Computed values

crystal	symmetry	case	theory	remark	result
HfZrO4	Cmmm	Sb on Hf's site	G0W0 from r2SCAN + r2SCAN relaxation energies	the host's gap may be too narrow; not converged with the cell's size; not checked against measurements	transition level (-/+) above E_v 3.54 eV
Li adsorbed on free-standing single-layer 2H-MoSe2	-	-	HSE06 hybrid DFT	the defect holds the carrier little better than the perfect sheet does; such values missed their lab check	acceptor level (-/0) above E_v 2.16 eV; acceptor level (-/0) below E_c -0.18 eV; vacuum-aligned ε(0/-1) -3.56 eV